{"compound": "Si-N cleavage by aqueous HF/HCl in a Si(CH3)3-NHSiH3 cluster representing SiCN", "system": "direct mechanism with no adduct intermediate, 3 additional explicit waters, preformed etchant complex at 1 mol/L", "method": "ωB97M-V/C-PCM//B3LYP-D4", "remark": "this method missed its lab check; ωB97M-V's Si-N barriers are far below those from measured etch rates", "Gibbs free energy barrier at 25 °C (largest rise from the reactants or any preceding minimum) [kJ mol⁻¹]": 38.6, "log10 of the Eyring rate constant per bond (s⁻¹) at 25 °C and 1 M preassociated etchant": 6.0}
{"compound": "diamond-cubic Ge", "system": "substitutional Ag, at the measured lattice, charge +1, atom: Ge with 4 Ge at 2.45 to 2.48 Å, 4.0 Å from the defect", "method": "r2SCAN ΔSCF", "remark": "such values missed their lab check; the ground state's spin is unsure; one k-point can split like atoms by about 0.3 eV", "Ge 2p core-electron binding energy shift (ΔCEBE) relative to the pristine lattice [eV]": 0.08, "initial-state term of ΔEB(Ge 2p) (defective minus perfect crystal) [eV]": 0.14, "final-state term of the Ge 2p CLS (referenced to the defect-free bulk) [eV]": -0.06}
{"compound": "ZnF2(110) carrying one additional ZnF2 formula unit", "system": "ligand transfer F* + TiCl4 → Cl* + TiFCl3, which hands Cl to the added Zn atom (originally bonded to 5 F), periodic surface cell, 1.65 nm² in area", "method": "RPBE//r2SCAN+rVV10", "remark": "r2SCAN+rVV10 missed its lab check on barriers; a higher saddle may lie on the way; a lower path may exist; the saddle may be that of another motion", "reaction barrier with respect to the adsorbed reactant [eV]": -0.01, "ETS − E_separated reactants [eV]": -0.49, "reverse activation barrier relative to the adsorbed products [eV]": -0.02}
{"compound": "clean Rh(111)", "system": "ordered monolayer of the phosphonic acid C11H25O3P (R-PO(OH)2 → RPO3H* + ½ H2, R = undecyl), 4.6 molecules per square nanometre, with 2 in the computational cell", "method": "rev-vdW-DF2", "remark": "not checked against measurements", "reaction energy per molecule relative to the uncoated surface and gas-phase molecules (negative = favorable) [eV]": -2.33, "reaction energy per unit area relative to the uncoated surface and gas-phase molecules (negative = favorable) [eV/nm²]": -10.7, "bare-substrate work function [eV]": 5.46}
{"compound": "solid Co(C10H16)(C5Me5) (C10H16 has SMILES CC1=C(C)C(C)C(C)=C1C)", "system": "molecular crystal, space group Pbca, 8 formula units per primitive cell, hypothetical packing copied from the Rh analogue", "method": "rev-vdW-DF2", "ρ_calc [g/cm³]": 1.243, "shortest lattice parameter [Å]": 10.317, "intermediate lattice parameter [Å]": 14.835, "largest lattice constant [Å]": 23.068}
{"compound": "reaction Al(dmap)(CH3)2* → Al(CH3)2* + dmap* on Al/Cu-terminated θ-CuAl2(101)", "system": "dmap: 1-dimethylamino-2-propoxide", "method": "rev-vdW-DF2", "remark": "this method puts whole depositions too far uphill", "energy change of the surface reaction, each species adsorbed on its own [eV]": 0.20}
{"compound": "gaseous Si(NEt2)(OMe)3", "system": "name: (diethylamino)trimethoxysilane", "method": "G0W0@ωB97X-D3(BJ)//ωB97X-D3(BJ)", "binding energy of occupied level 7, counted from the highest, with levels of like energy grouped [eV]": 12.3, "binding energy of occupied level 8, counted from the highest, with levels of like energy grouped [eV]": 12.3, "binding energy of occupied level 9, counted from the highest, with levels of like energy grouped [eV]": 13.0, "binding energy of occupied level 10, counted from the highest, with levels of like energy grouped [eV]": 13.1, "binding energy of occupied level 11, counted from the highest, with levels of like energy grouped [eV]": 13.4, "binding energy of occupied level 12, counted from the highest, with levels of like energy grouped [eV]": 14.0}
{"compound": "gas-phase dissociative ionization e⁻ + Nb(O)H(OiPr)2 → NbO(OiPr)2⁺ + H + 2 e⁻", "method": "PBE0-D3(BJ)//ωB97X-D3(BJ)", "remark": "not checked against measurements", "thermochemical threshold Eth(0 K) [eV]": 9.87}
{"compound": "surface reaction SiH(CH3)3_ads → SiH(CH3)2_ads + CH3_ads on Mo(110) with a F precoverage of 10.7 × 10¹⁴ atoms/cm²", "system": "slab area 1.12 × 10⁻¹⁴ cm² per cell", "method": "harmonic transition-state theory on rev-vdW-DF2", "remark": "this method missed its lab check on clean surfaces' barriers; the layer rearranges into a higher form than its reference, and a lower one may exist; the layer has a lower arrangement that the search missed; only an estimate, as no saddle converged; may be too fast, as any rise to the separated fragments isn't counted", "log10 of the rate constant of the forward reaction in s⁻¹ at 200 °C": -2.9, "log10 of the rate constant of the forward reaction in s⁻¹ at 300 °C": -0.3, "log10 of the rate constant of the forward reaction in s⁻¹ at 400 °C": 1.5}
{"compound": "bare monoclinic ZrO2(-111)", "system": "ordered monolayer of the carboxylic acid C8H8O2 (R-COOH → RCOO* + H*, R = benzyl, H* on a surface anion), 4.51 molecules per nm², 2 per cell", "method": "rev-vdW-DF2", "remark": "this kind of calculation missed its lab check; such tilts were far too large", "tail tilt ⟨θ⟩ from the surface normal [°]": 30.5}
{"compound": "single O vacancy near where noncrystalline Al2O3 meets the (11-20) face of ZnO", "system": "site with bonds to 3 Al in the amorphous Al2O3 layer, 4.2 Å from interface 1, EF at the top of the ZnO valence band, with respect to O2 molecules", "method": "r²SCAN", "remark": "one site in one model; a lower structure may be missing; not checked against measurements", "E^f (q = +2) [eV]": -0.05}
{"compound": "unsupported (011) nanosheet comprising 8 cationic layers of antipolar Pbca-HfO2", "system": "hkl in the 10.0 × 5.2 × 5.0 Å cell setting, 6 H2O/72 Å² adsorbed on each face", "method": "r2SCAN+rVV10", "remark": "the same calculation in HSE06 missed its lab check; some molecules are loosely bound and turn easily; sensitive to the arrangement of H; the k-mesh can miss a band edge", "mean bulk-based ionization potential (IP) of the top and bottom surfaces [eV]": 6.17}
{"compound": "the reaction Rh(Cp)* → Rh(cyclo[CCHCHCHCH])* + H* on Al/Rh-terminated RhAl(110) precovered with 2.0 Al(CH3) per nm²", "system": "1.01 nm² cell", "method": "r2SCAN+rVV10//rev-vdW-DF2", "remark": "the same calculation in rev-vdW-DF2 missed its lab check on clean surfaces' barriers; an adsorbed state may be short-lived", "reverse activation barrier from the separately adsorbed products [eV]": 0.65}
{"compound": "bare AlN(10-10)", "system": "ordered monolayer of the alcohol C4H10O (R-OH → RO* + H*, R = butyl, H* on a surface anion)", "method": "r2SCAN+rVV10 on rev-vdW-DF2 geometries", "remark": "this kind of calculation missed its lab check", "energetically most favorable coverage on a per-molecule basis (out of 2.59, 3.24 and 4.32) [molecules/nm²]": 3.24}
{"compound": "otherwise H-terminated Si(110)", "system": "band of the Si-H stretch of SiH2 bonded to C and Ge (2 modes per cell) at the reacting site after the step SiH3CH3(g) → SiH2CH3* + H* (at two bonded surface atoms (bare Ge and bare Ge)), computational cell 1.3 nm² in area", "method": "rev-vdW-DF2", "remark": "the product may have lower forms", "average length of the stretching bonds [Å]": 1.497}
{"compound": "ZnO", "space_group": "P63mc", "system": "wurtzite structure, in biaxial tension in (0001), equal strains in the plane, free along its normal", "method": "r²SCAN", "lowest Christoffel eigenvalue ρv² over all propagation directions (5.5% biaxial strain) [GPa]": 18.3}